According to TASK, Al₂Ga₂AsSb₃ (Pmm2) has a theoretical band gap of 1.0 eV. According to r2SCAN+rVV10, Ta₂CoAl₃ (R-3m) (under uniaxial strain of +1% in the [11-20] direction, other dimensions fixed) has a theoretical band gap of 0.0 eV. According to evGW@r2SCAN, LaCuSeTe (R-3m) has a theoretical band gap of 1.4 eV. At the hybrid DFT (HSE06) level, Nb3WC2N2 (Pmm2) shows a theoretical band gap of 0.0 eV.